Calculated properties

According to HSE06, intermetallic TiPd₂ (space group I4/mmm) (+2% uniaxial strain parallel to [100]) has a N(E) within ~0.2 eV of EF of 0.380 states/eV per atom, an average vF of 4.588 10⁵ m/s and a uniaxial stress (tension positive) of -1.973 GPa.